Task: estimate the vdW-DF-cx result for monoclinic Ga2ZnSe3Te (space group C2, #5).
Answer: electron effective mass 0.13 m0

Task: estimate the r²SCAN result for orthorhombic CdSiAsP (space group I212121, #24).
Answer: electron effective mass 0.29 m0

Q: What does PBEsol give for MgCd4S3TeSe (space group Pm)?
A: The electron effective mass is 0.11 m0.

Q: What does TASK give for MgZn2HgSe2Te2 (space group Pm)?
A: The electron effective mass is 0.14 m0.